DFT results

AM05 gives the beryllium zinc telluride BeZnTe<sub>2</sub> (Pm) (Pm ordering, 50% unlike pairs) (remark: doubtful: it includes the strain energy of another functional's geometry) a configurational energy (Pna21 ordering taken as zero) of 11.49 meV per atom.
optB88-vdW gives CdHgS2 (Pmc21) (remark: doubtful: it includes the strain energy of another functional's geometry) a configurational energy (Pna21 ordering taken as zero) of -0.007 meV per atom.